[DFT (r2SCAN)] Pd6SbTe2 (space group I4mm, no. 107), at p = 10 GPa: volume = 17.7 Å³ per atom
[AM05] MoRu2Ni (space group P4/mmm, no. 123), ε_[100] = +1.6%, uniaxial: volume = 13.0 Å³ per atom
[DFT (PBEsol)] NiB4 (space group R-3m, no. 166), biaxially strained by +0.8% in the (0001) plane: computed E_g = 0.00 eV
[MACE-MPA-0 (machine-learned potential)] CuNi5Mn2 (space group I4/mmm, no. 139) (remark: without LO-TO splitting): highest phonon wavenumber at q = 0 (without LO–TO splitting) = 284 1/cm
[rev-vdW-DF2] GaAlSe2 (space group P-6m2, no. 187): formation energy from the elements = -0.65 eV atom⁻¹
[DFT (r2SCAN)] LiTiIrSn (space group F-43m, no. 216): hole eff. mass (directional harmonic avg.) = 0.774 m_e, G_Hill = 73.92 GPa, modulus of elasticity (Hill average) = 191.5 GPa, C11 = 218.7 GPa, C12 = 124.9 GPa
[DFT (r2SCAN)] ZnInGaSe2Te2 (space group C2, no. 5): formation energy from the elements = -0.62 eV atom⁻¹
[DFT (LDA)] AgPAsN (space group C2, no. 5), C2 chemical order, 50% hetero-pairs (remark: doubtful: it includes the strain energy of another functional's geometry): formation energy from the elements = 0.07 eV atom⁻¹
[PET-MAD-S 1.6+D3(BJ) (machine-learned potential)] In3Ga5Se5S3 (space group P3m1), at 0.5 GPa: volume = 24.6 Å³ per atom
[DFT (PBEsol)] ScPt5In2 (space group I4/mmm), -0.75% biaxial strain in the (001) plane: volume = 16.3 Å³ per atom
[hybrid DFT (HSE06)] AgCdPS4 (space group I-4, no. 82): formation energy from the elements = -0.42 eV atom⁻¹
[PET-MAD-S 1.6 (machine-learned potential)] Pd7Cd (space group Fm-3m, no. 225): volume = 15.3 Å³ per atom
[MACE-MPA-0+D3(BJ) (machine-learned potential)] BiAs5Se6Te3 (space group P3m1, no. 156): formation energy from the elements = -0.11 eV atom⁻¹
[r2SCAN+D3(BJ)] GeSn3S5Te3 (space group P3m1, no. 156), at the lattice parameters of ZrSn3S5Te3: N(E) within ~0.4 eV of E_F = 0.282 states/eV per atom
[SevenNet-0 (machine-learned potential)] Cu5Ag5Sn2 (space group Pmmm, no. 47): G_Hill = 15.52 GPa, modulus of elasticity (Hill average) = 44.05 GPa, Poisson's ratio (Hill) = 0.420, v_L (polycrystal) = 3.483 km/s, transverse wave speed c_T in a polycrystalline solid = 1.296 km/s, Debye characteristic temperature from elastic data = 172.4 K
[r2SCAN+D3(BJ)] C9H7P3 (space group P-1, no. 2) (remark: doubtful: the cell isn't fully relaxed): effective mass of electrons = 1.62 m_e
[hybrid DFT (HSE06)] Hf6AlGa2N3 (space group C2/m): formation energy from the elements = -1.09 eV atom⁻¹
[mBJ] RbKC2O2 (space group Cmcm), -3% uniaxial strain along [010] (remark: doubtful): hole eff. mass (directional harmonic avg.) = 3.823 m_e
[DFT (PBEsol)] gamma′-Ni3Al (space group Pm-3m, no. 221): bulk elastic modulus = 204 GPa; vs expt.: bulk modulus = 179 GPa (from single-crystal elastic moduli)
[DFT (r2SCAN)] NiSi (space group Pmmn, no. 59), [001]–[010] shear strain: +1.12%: reflectivity at 589 nm = 51.94 %, index of refraction n for 589 nm light = 3.348, k at 589 nm = 2.993, index of refraction n for 193 nm light = 1.888, k at 193 nm = 2.664; vs expt.: NiSi (Pnma): refractive index = 1.167 (at 213.8 nm, polycrystalline film)
[DFT (r2SCAN)] CaCu2O2 (space group I4_1/amd, no. 141), at the lattice parameters of SrCu2O2: ⟨d_NN⟩ = 1.980 Å, average distance from the Ca site to its 6 nearest neighbors = 2.621 Å
[DFT (r2SCAN)] MoFeCo4Al2 (space group R-3m, no. 166): volume = 12.0 Å³ per atom
[DFT (r2SCAN)] Zr5GaGe2 (space group I4/mcm, no. 140): volume = 19.8 Å³ per atom
[PET-OMat-S (machine-learned potential)] Cu4NiAl5 (space group P4/mmm, no. 123): C44 = 64.36 GPa, Poisson's ratio (Hill) = 0.395
[SevenNet-l3i5 (machine-learned potential)] Cu2HgGeS2Te2 (space group C2, no. 5): formation energy from the elements = -0.19 eV atom⁻¹
[vdW-DF2] NiPdSe2 (space group Pnnm, no. 58): computed E_g = 0.00 eV
[DFT (PBEsol)] Ba3Ge2Si2 (space group Immm, no. 71), at p = 1.5 GPa: volume = 27.5 Å³ per atom
[DFT (PBEsol)] La3Cr2N6 (space group I4/mmm, no. 139), FM spin arrangement: magnetic moment per atom = 0.11 μB/atom
[MACE-MPA-0 (machine-learned potential)] Fe2Si (space group P-3m1), -1% biaxial strain in the (0001) plane: strain energy per atom = 3.320 meV/atom, average in-plane stress (tensile positive) = -4.963 GPa
[r2SCAN+D3(BJ)] V2MoS8 (space group Cmm2, no. 35), at p = 0.5 GPa: volume = 25.1 Å³ per atom
[hybrid DFT (HSE06)] Rh4NiCu5 (space group P3m1, no. 156): N(E) within ~0.2 eV of E_F = 0.413 states/eV per atom, near-E_F spin polarization = -10.29 %, largest single-site spin moment (m_max) = 1.185 μ_B
[hybrid DFT (HSE06)] RbNaBi2Ti4O12 (space group Amm2, no. 38): crystal density = 5.606 g/cm³, ⟨d_NN⟩ = 1.954 Å, a-axis length = 7.581 Å, lattice parameter b = 7.559 Å, c lattice constant = 9.407 Å, average distance from the Rb site to its 12 nearest neighbors = 2.964 Å